compound  case  theory  remark  result
a-InGaZnO (In:Ga:Zn = 3:1:2)  O vacancy (charge +2)  r2SCAN meta-GGA  not checked against measurements; a learned potential made the glass; with the core hole its sign may differ; some sites aren't minima in HSE06; some sites include a lasting rearrangement of the glass  1σ scatter of initial-state O 1s core-level binding-energy shifts over 29 sites, each averaged over the O within 4 Å of the defect, with respect to the same atoms in the defect-free structure 0.13 eV
a-InGaZnO (In:Ga:Zn = 3:1:1)  O vacancy (charge +2)  r2SCAN meta-GGA  not checked against measurements; a learned potential made the glass; with the core hole its sign may differ; some sites aren't minima in HSE06; some sites include a lasting rearrangement of the glass  1σ scatter of initial-state O 1s core-level binding-energy shifts over 34 sites, each averaged over the O within 4 Å of the defect, with respect to the same atoms in the defect-free structure 0.10 eV